DFT results

An N atom (in a molecule with no bond to the surface; bonded to H and 2 C) of intact adsorbed pyrrole on OH-terminated amorphous SiO2 (4.1 OH nm⁻²) (surface coverage 0.69 nm⁻²) was studied in HSE06 ΔSCF on r2SCAN+rVV10 geometries (remark: not checked against measurements; one small patch, and a learned potential made the glass; the surface is metastable, as it has a lower form), where its core-level N 1s binding-energy shift (relative to N bonded to H and 2 C in gaseous pyrrole) equals -0.11 eV. An In atom (bonded to 5 O; 3.67 Å from the defect) at interstitial H (charge -1; as a hydroxyl; nearest metals Zn at 2.5 Å, In at 2.9 Å, Ga at 3.3 Å, Ga at 3.4 Å and Zn at 3.6 Å) in low-density a-InGaZnO4 (ρ = 4.75 g/cm³) was studied in LAK on r2SCAN geometries (remark: such values missed their lab check, which had only other elements; a learned potential made the glass; it may ionize in a larger cell; metals trap two of the electrons, and in HSE06 such forms are almost never as stable as charge +1), where its ¹¹⁵In nuclear quadrupole coupling constant (C_Q) equals 305 MHz. Within transition-state theory on r2SCAN+rVV10, the reaction [C5H14NSi]* + Mo(MeCp)(CO)2(NO) → MeCp* + [C5H14NSi]Mo(CO)2(NO)* (Mo(MeCp)(CO)2(NO) = dicarbonyl(methylcyclopentadienyl)(nitrosyl)molybdenum) at a full inhibitor layer of (dimethylamino)trimethylsilane (bound by SiMe3(NMe2) → SiC5H14N* + ½ H2; 2.0 per nm²) on clean (110) surface of molybdenum (1.54 nm² slab cell, gas phase at 10 Pa) (remark: not checked against measurements; from a constrained structure, not a true saddle; with estimated vibrations) is found to have a lg(A/s⁻¹) for the forward reaction of the adsorbed reactant, T = 250 °C of 9.3 and a log10 k_fwd (k_fwd in s⁻¹, adsorbed reactant) at 250 °C of -11.7. Within r2SCAN with HSE06 band edges, interstitial F in ferroelectric orthorhombic hafnium(IV) oxide (optimal growth conditions for doping, F at -2.81 eV on a chemical-potential scale where the pure element is 0) (remark: a lower state may be missing; not checked against measurements) is found to have a defect formation energy of the +1 charge state for E_F at the valence band edge of 1.01 eV, a defect formation energy of the 0 charge state for E_F at the valence band edge of 2.75 eV, a defect formation energy of the -1 charge state for E_F at the valence band edge of 4.18 eV and an energy of defect formation with the Fermi level at the gap centre of 1.14 eV. Within ωB97X-D3(BJ), gaseous RuCl3⁻ (quintet, anion of: ruthenium trichloride) is found to have a mode 1 harmonic frequency (6 modes sorted low to high) of 65 cm^-1, a mode 2 harmonic frequency (6 modes sorted low to high) of 65 cm^-1, a mode 3 harmonic frequency (6 modes sorted low to high) of 84 cm^-1, a mode 4 harmonic frequency (6 modes sorted low to high) of 294 cm^-1, a mode 5 harmonic frequency (6 modes sorted low to high) of 318 cm^-1 and a mode 6 harmonic frequency (6 modes sorted low to high) of 319 cm^-1. Within PBEsol ΔSCF on r2SCAN+rVV10 geometries, an F atom (bonded to C, and to Ru of the surface) of intact adsorbed CF2 on pristine ruthenium (0001) substrate (surface coverage 0.99 nm⁻²) (remark: its lab check passed, but had no case like this) is found to have a BE(F 1s) relative to the Fermi edge with single-line experimental calibration of 685.14 eV. Interstitial Si in sapphire (aluminum(III) oxide) (in the lowest-energy configuration along its migration path) was studied in DFT (PBEsol) (remark: depends on the cell's size; a rival form or path lies close; not checked against measurements), where its lowest of the three principal elastic dipole components, charge +4, Fermi level pinned to the VBM (positive = lattice dilation) equals 6.8 eV, its intermediate principal value of the force dipole tensor (elastic dipole, positive for dilation of the crystal) in the +4 charge state, E_F at the valence band top equals 6.8 eV and its highest principal component of the elastic dipole tensor, P_max (charge state +4, Fermi level at the valence band maximum, positive for expansion of the host) equals 53.0 eV. The reaction Ta-N + HF → Ta-F + H-N of one molecule with one Ta-N bond in glassy Ta3N5 (in the reaction product formed at one typical 2.07 Å bond, where the attacked Ta had 5 N ligands and the departing N bound 3 Ta at 103° and 121° to that bond) was studied in r2SCAN+rVV10 (remark: a learned potential made the glass; other bonds change too; the molecule splits at another bond first; the attacked bond doesn't fully break), where its net charge on the attacked Ta by Bader partitioning equals 2.54 e, its partial charge (Bader) on the leaving N equals -1.56 e, its QTAIM charge of the molecule's F atom equals -0.80 e and its net atomic charge of the transferred H from Bader analysis equals 0.48 e. The reaction Ge-H* + aniline → Ge-NHPh* + H2 on Si0.5Ge0.5(100)-(2×1) slab with one H adsorbed on each atom of the surface dimers (1.22 nm² of surface per supercell) was studied in ωB97M-V//r2SCAN+rVV10 (remark: not checked against measurements; one random arrangement of the alloy), where its overall energy change of reaction from isolated reactants to isolated products equals -0.07 eV. Within r2SCAN+rVV10, the reaction GeH2(g) → GeH2* (addition to dangling bonds; the Ge atom bridges the two sites) at two bonded surface atoms (bare Si and bare Si) on otherwise H-covered Si(110) (1.25 nm² cell) (remark: not checked against measurements) is found to have a product energy referenced to the separated reactants of -2.92 eV. An In atom (bonded to 5 O at 2.05 to 2.22 Å) in amorphous 2:3:1 indium-gallium-zinc oxide (melt-quench model no. 2, without defects) was studied in HSE06 on r2SCAN geometries (remark: such values missed their lab check, which had only other elements; a learned potential made the glass), where its ¹¹⁵In nuclear quadrupole coupling constant (C_Q) equals 237 MHz. The reaction [C6H5S]* + Ru(EtCp)2 → EtCp* + [C6H5S]Ru(EtCp) (Ru(EtCp)2 = bis(ethylcyclopentadienyl)ruthenium) at a full inhibitor layer of benzenethiol (bound by PhSH → C6H5S* + ½ H2; 2.8 per nm²) on bare TiN(100) slab (1.78 nm² of surface per supercell) was studied in rev-vdW-DF2//r2SCAN+rVV10 (remark: not checked against measurements; from a constrained structure, not a true saddle; the constraint may raise the top; the products lie above the transition state), where its saddle-point energy relative to the isolated reactants equals 2.11 eV.